Simulation summary

r²SCAN+rVV10 predicts that triclinic GaTiO2(AsO4) (No. 2) has a V/N of 11.3 Å^3/atom.